Calculated properties

1. tetragonal GeMo (space group P4/nmm, tetragonal): PET-OMAD-S (machine-learned potential) B_0 187 GPa
2. orthorhombic La2Pt2Zn (space group Immm, orthorhombic): hybrid DFT (HSE06) B_0 96 GPa
3. rhombohedral MgRh5 (space group R32, rhombohedral): PET-OMat-S (machine-learned potential) B_0 188 GPa
4. orthorhombic Cs2LiNaSeTe (space group I212121, orthorhombic): PET-OMat-S (machine-learned potential) B_0 15 GPa